First-principles data

[RPBE] Ru adatom at a close-packed Ag(100) step (remark: the same calculation in r2SCAN+rVV10 missed its lab check on metal adatoms; the adatom is metastable, as it's lower once it enters or rearranges the surface): adsorption energy at the base of the step, with respect to an isolated atom (negative means binding) = -2.669 eV
[r2SCAN+rVV10] NH2/NH-terminated amorphous Si3N4 (4.3 NH2/nm², 4.3 NH/nm²), band of the antisymmetric N-H stretch of weakly hydrogen-bonded NH2 bonded to Si (one mode per cell) at the reacting site after the step N-H* + SiMe3(NMe2) → N-SiMe3* + HNMe2, 1.2 nm² surface cell (remark: such values missed their lab check in r2SCAN+rVV10; one small patch, and a learned potential made the glass; the product may have lower forms; rough for a hydrogen-bonded group): Morse estimate of the anharmonic vibrational wave number = 3367 cm⁻¹
[r²SCAN] non-crystalline In-Ga oxide of metal composition In:Ga = 1:5, Ga atom (bonded to 4 O; 3.91 Å from the defect) at interstitial H (charge -1; as H on metal; nearest metals Ga at 1.5 Å, Ga at 2.6 Å, Ga at 2.7 Å, In at 2.8 Å and Ga at 3.1 Å) (remark: such values missed their lab check; a learned potential made the glass; usually not the lowest form at this charge; includes a lasting rearrangement of the glass): ⁷¹Ga NMR quadrupolar coupling parameter C_Q = 31.4 MHz, EFG tensor asymmetry = 0.62
[HSE06] carbon [Fd-3m], Sn–C complex (Sn_C–C_i), ground-state structure at each charge state q (remark: depends on the cell's size): variation in defect formation energy with Fermi level at the top of the valence band, charge state -1, isotropic volume change of -1.5% = 1200 meV, variation in defect formation energy with Fermi level at the top of the valence band, charge state -1, isotropic volume change of +1.5% = -1170 meV, strain-induced change in formation energy of the defect in charge state -1 with the Fermi level at the valence band maximum, most favourable orientation, (001) biaxial strain of -2% = 1805 meV, strain-induced change in formation energy of the defect in charge state -1 with the Fermi level at the valence band maximum, most favourable orientation, (001) biaxial strain of +2% = -3403 meV, strain-induced shift in formation energy for the lowest-energy defect orientation, uniaxial stress along [110], -1% strain, q = -1, EF = E_VBM = 369 meV, strain-induced shift in formation energy for the lowest-energy defect orientation, uniaxial stress along [110], +1% strain, q = -1, EF = E_VBM = -928 meV
[RPBE//r2SCAN+rVV10] OH-covered wurtzite ZnO(0001) with 5.6 bridging OH groups per nm², reaction O-H* + SiH3(NiPr2) → O-SiH3* + HNiPr2 (first ligand exchange), 1.08 nm² supercell (remark: r2SCAN+rVV10 missed its lab check on barriers; a barrierless path may exist; a higher saddle may lie on the way; other bonds change too; the path ends above the lowest product, and the step's own rise may be far lower; the polar slab has an unscreened field): overall reaction barrier, maximum energy rise from any state to a subsequent state, including product desorption = 0.48 eV
[PBEsol on rescaled r2SCAN geometries] one additional S atom incorporated in an amorphous WN matrix, single cell, highest barrier point of the minimum-energy percolating path, neighbor list N 2.17, W 2.25, 2.26, 2.58, 2.64, 2.84 Å, no zero-point correction (remark: not checked against measurements; the glass itself settled at a site, which makes this unsure; a most stable site has a host atom moved to another place, and a lower one may have been missed; an unconverged hop may be higher; for H in metallic glasses such barriers are mostly above the measured ones; a learned potential made the glass): diffusion energy barrier = 4.19 eV
[rev-vdW-DF2//r2SCAN+rVV10] clean Si(100) with a buckled-dimer p(2×2) reconstruction, reaction Si(OEt)4 → Si(OEt)3* + OEt* (dissociative adsorption), cell area 1.18 nm² (remark: r2SCAN+rVV10 missed its lab check on barriers): transition-state energy above the adsorbed reactants = 0.35 eV, ΔETS (vs. separated reactants) = -1.23 eV, activation energy of the backward reaction = 1.31 eV, effective activation barrier E_eff (maximum height of any state above any preceding state) = 0.35 eV
[r2SCAN+rVV10] alpha-cristobalite SiO2 (101) surface carrying 4.9 × 10¹⁴ single silanols/cm², band of the O-H stretch of hydrogen-bonded OH bonded to Al and Si (one mode per cell) at the reacting site after the step Al-O-H* + Hf(NMe2)4 → Al-O-Hf(NMe2)3* + HNMe2 (earlier: AlMe3 monomer binds at O-H and loses Me as CH4, then H2O replaces the grafted group's Me with OH, releasing CH4 (twice)), 1.6 nm² surface cell (remark: such values missed their lab check in r2SCAN+rVV10; the product may have lower forms; rough for a hydrogen-bonded group): Morse estimate of the anharmonic vibrational wave number = 3129 cm⁻¹
[LAK with a full core hole on r2SCAN geometries] amorphous In-Ga-Zn oxide (In:Ga:Zn = 2:1:2), O atom (neighbours Zn at 1.95 Å (which has 4 O), Zn at 2.00 Å (4 O), Zn at 2.03 Å (5 O), In at 2.10 Å (5 O)), defect-free, quenched sample 5, 1 eV broadening, energy scale calibrated to ZnO's measured peak (remark: not checked against measurements; a learned potential made the glass): O K-edge absorption cross section at the 1st of 2 peaks = 0.95 Mb, absolute height of the 2nd of 2 peaks in the oxygen K-edge absorption spectrum = 0.64 Mb
[r²SCAN] amorphous 4:1:1 indium-gallium-zinc oxide, Ga atom (bonded to 4 O; 2.94 Å from the defect) at interstitial H (charge -1; as H on metal; nearest metals Zn at 1.6 Å, In at 2.4 Å, Ga at 2.9 Å, In at 3.0 Å and In at 3.0 Å) (remark: such values missed their lab check; a learned potential made the glass; usually not the lowest form at this charge): ⁷¹Ga NMR quadrupolar coupling parameter C_Q = 32.3 MHz, EFG tensor asymmetry = 0.32
[r2SCAN-D4//ωB97X-D3(BJ)] reactant complex of the gas-phase abstraction Ru(dmbd)(CO)3 + F → Ru(CH3C(CH2)C(CH2)CH2)(CO)3 + HF, doublet; dmbd: 2,3-dimethylbutadiene (remark: not checked against measurements): H_rel (298 K, separated reactants as zero) = -210.6 kJ/mol
[HSE06] bixbyite indium oxide, substitutional Os impurity at the In site (Os_In), charge +3, spin 1, on the In site with 6 O at a mean 2.19 Å, about C2 symmetry, nucleus: In with 6 O at 2.13 to 2.41 Å, 3.43 Å from the atom with the most spin, mean of 2 alike (remark: the isotropic part lacks core polarization): ¹¹⁵In isotropic hyperfine constant = 42.7 MHz, b(¹¹⁵In) (A∥ = a + 2b) = 1.96 MHz